{"formula": "a-InGaZnO4", "case": "Ga atom (bonded to 4 O; 3.59 Å from the defect) at an O vacancy (charge 0; the missing O was bonded to 3 In and 1 Zn; nearest metals Zn at 1.6 Å, In at 1.6 Å, In at 2.3 Å, In at 2.5 Å and Ga at 3.6 Å)", "xc": "DFT (r2SCAN)", "remark": "such values missed their lab check; a learned potential made the glass", "quadrupole interaction constant C_Q of the ⁷¹Ga nucleus [MHz]": -12.2, "asymmetry η_Q of the quadrupole coupling tensor": 0.48}